At the rev-vdW-DF2//r2SCAN+rVV10 level, atomic O adsorbed on amorphous SiO2 with 4.1 F per nm² (areal density of adsorbates: 0.69 nm⁻²) (remark: not checked against measurements; distant slab atoms move, so it may depend on the cell's size; one small patch, and a learned potential made the glass; the surface is metastable, as it has a lower form; a bond of the surface opens) shows an E_ads (negative for stable adsorption) of -1.96 eV and a ΔE_ads relative to ½ O₂(g) of 1.12 eV.